Q: What does LAK on r²SCAN geometries give for an In atom (bonded to 5 O and 1 H; to 6 O without the defect; 1.88 Å from the defect) at an O vacancy holding two H (charge 0; as two H on metals; the missing O was bonded to 1 In, 1 Ga and 2 Zn; nearest metals Ga at 1.8 Å, Zn at 2.0 Å, In at 2.2 Å, Zn at 2.3 Å and In at 3.6 Å) in amorphous phase of InGaZnO4 (270 K/ps quench) (remark: such values missed their lab check, which had only other elements; a learned potential made the glass)?
A: The quadrupole coupling C_Q of ¹¹⁵In is -94 MHz.

Q: What does HSE06 on r²SCAN geometries give for an In atom (bonded to 6 O at 2.11 to 2.34 Å) in amorphous multicomponent oxide with In, Ga and Zn cations in a mole ratio of 3:1:1 (melt-quench model no. 4, without defects) (remark: such values missed their lab check, which had only other elements; a learned potential made the glass; the sign means little, as η is near 1)?
A: The quadrupole coupling C_Q of ¹¹⁵In is -182 MHz.

Q: What does LAK on r²SCAN geometries give for an In atom (bonded to 6 O; to 5 O without the defect; 3.42 Å from the defect) at interstitial H (charge -1; as H on metal; nearest metals In at 1.7 Å, In at 2.0 Å, In at 3.0 Å, In at 3.1 Å and In at 3.1 Å) in non-crystalline In2O3 (remark: such values missed their lab check, which had only other elements; a learned potential made the glass; usually not the lowest form at this charge; includes a lasting rearrangement of the glass)?
A: The quadrupole coupling C_Q of ¹¹⁵In is 213 MHz.

Task: estimate the LAK on r²SCAN geometries result for an In atom (bonded to 6 O at 2.10 to 2.37 Å) in amorphous In-Ga oxide (In:Ga = 1:1) (defect-free, quenched sample 3) (remark: such values missed their lab check, which had only other elements; a learned potential made the glass).
Answer: quadrupole coupling C_Q of ¹¹⁵In 189 MHz

Task: estimate the r²SCAN result for an In atom (bonded to 5 O; 3.64 Å from the defect) at interstitial H (charge +1; as a hydroxyl; nearest metals Zn at 2.4 Å, Zn at 2.5 Å, In at 2.6 Å, Zn at 2.7 Å and Zn at 3.0 Å) in amorphous multicomponent oxide with In, Ga and Zn cations in a mole ratio of 1:3:2 (remark: such values missed their lab check, which had only other elements; a learned potential made the glass).
Answer: quadrupole coupling C_Q of ¹¹⁵In -252 MHz and field-gradient asymmetry η 0.52

Task: estimate the LAK on r²SCAN geometries result for an In atom (bonded to 5 O; to 6 O without the defect; 2.56 Å from the defect) at an O vacancy (charge +2; the missing O was bonded to 2 In, 1 Ga and 1 Zn; nearest metals Zn at 1.8 Å, Ga at 2.5 Å, In at 2.6 Å, In at 2.7 Å and Zn at 3.5 Å) in amorphous multicomponent oxide with In, Ga and Zn cations in a mole ratio of 4:2:3 (remark: such values missed their lab check, which had only other elements; a learned potential made the glass; the structure isn't a minimum in HSE06).
Answer: quadrupole coupling C_Q of ¹¹⁵In -202 MHz

Q: What does LAK on r²SCAN geometries give for an In atom (bonded to 5 O at 2.08 to 2.25 Å) in amorphous multicomponent oxide with In, Ga and Zn cations in a mole ratio of 10:1:1 (melt-quench model no. 1, without defects) (remark: such values missed their lab check, which had only other elements; a learned potential made the glass)?
A: The quadrupole coupling C_Q of ¹¹⁵In is 229 MHz.

Task: estimate the r²SCAN with semicore states result for an In atom (bonded to 5 O at 2.05 to 2.24 Å) in amorphous InGaO_x (In/Ga = 3/1) (melt-quench model no. 2, without defects) (remark: such values missed their lab check, which had only other elements; a learned potential made the glass).
Answer: quadrupole coupling C_Q of ¹¹⁵In -229 MHz

Task: estimate the r²SCAN result for an In atom (bonded to 6 O; 3.60 Å from the defect) at interstitial H (charge -1; as H on metal; nearest metals In at 1.7 Å, In at 2.1 Å, In at 3.1 Å, Ga at 3.2 Å and Ga at 3.4 Å) in amorphous multicomponent oxide with In, Ga and Zn cations in a mole ratio of 4:1:1 (remark: such values missed their lab check, which had only other elements; a learned potential made the glass; usually not the lowest form at this charge).
Answer: quadrupole coupling C_Q of ¹¹⁵In -141 MHz and field-gradient asymmetry η 0.13

Q: What does LAK on r²SCAN geometries give for an In atom (bonded to 6 O and 1 H; to 6 O without the defect; 2.44 Å from the defect) at interstitial H (charge -1; as H on metal; nearest metals Zn at 1.6 Å, In at 2.0 Å, In at 2.4 Å, Zn at 2.8 Å and Ga at 3.7 Å) in amorphous multicomponent oxide with In, Ga and Zn cations in a mole ratio of 2:1:1 (remark: such values missed their lab check, which had only other elements; a learned potential made the glass; usually not the lowest form at this charge; includes a lasting rearrangement of the glass)?
A: The quadrupole coupling C_Q of ¹¹⁵In is 211 MHz.

Q: What does r²SCAN give for an In atom (bonded to 5 O; 3.58 Å from the defect) at an O vacancy holding one H (charge -1; as H on metal; the missing O was bonded to 1 In and 2 Ga; nearest metals Ga at 1.9 Å, In at 2.5 Å, Ga at 2.7 Å, In at 3.0 Å and In at 3.6 Å) in amorphous multicomponent oxide with In, Ga and Zn cations in a mole ratio of 1:2:1 (remark: such values missed their lab check, which had only other elements; a learned potential made the glass; metals trap two of the electrons, and in HSE06 such forms are almost never as stable as charge +1; includes a lasting rearrangement of the glass)?
A: The quadrupole coupling C_Q of ¹¹⁵In is -271 MHz and the field-gradient asymmetry η is 0.59.

Task: estimate the r²SCAN result for an In atom (neighbours O at 2.08, 2.13, 2.14, 2.16 and 2.62 Å; nearest metal Zn at 3.02 Å; 2.49 Å from the defect) at interstitial H (charge +1; as a hydroxyl; nearest metals Zn at 2.3 Å, Zn at 2.4 Å, Zn at 2.4 Å, In at 2.5 Å and Zn at 2.6 Å) in amorphous multicomponent oxide with In, Ga and Zn cations in a mole ratio of 1:1:4 (remark: such values missed their lab check, which had only other elements; a learned potential made the glass; includes a lasting rearrangement of the glass).
Answer: quadrupole coupling C_Q of ¹¹⁵In -218 MHz and field-gradient asymmetry η 0.72